DFT results

compound & system & method & remark & result \\
\hline
thermal ALD of RuSi on Ru/Si-terminated CsCl-type RuSi(110) from Ru(EtCp)2, then SiCl4, then H2 & doses: 10 Pa for 2 s then 100 Pa for 10 s then 100 Pa for 10 s, with 5 s purges & a mean-field microkinetic model on r2SCAN+rVV10//rev-vdW-DF2 (worse than guessing on published processes) & this model missed its lab check; growth from the precursor alone may be false; the model has no sink for the precursor's carbon, so any that stays limits growth; some by-products' volatility is assumed; no growth of RuSi; that may be false, as this functional puts deposition too far uphill & net Ru gain per ALD cycle at a substrate temperature of 100 °C 0.00 atoms/nm²; net Si gain per ALD cycle at a substrate temperature of 100 °C 0.00 atoms/nm² \\
thermal ALD of Ru on Ru(0001) from Ru(Me-amd)2(CO)2, then O2, then CH3OH & doses: 10 Pa for 2 s then 100 Pa for 10 s then 100 Pa for 10 s, with 5 s purges, Me-amd: N,N'-dimethylacetamidinate & a mean-field microkinetic model on RPBE//rev-vdW-DF2 (worse than guessing on published processes) & this model missed its lab check; the model has no sink for the precursor's carbon, so any that stays limits growth; no growth of Ru, with solid RuO2 favoured; that may be false, as this functional puts deposition too far uphill & net Ru gain per ALD cycle at a substrate temperature of 100 °C 0.00 atoms/nm²; net Ru gain per ALD cycle at a substrate temperature of 200 °C 0.00 atoms/nm²; net Ru gain per ALD cycle at a substrate temperature of 300 °C -0.024 atoms/nm² \\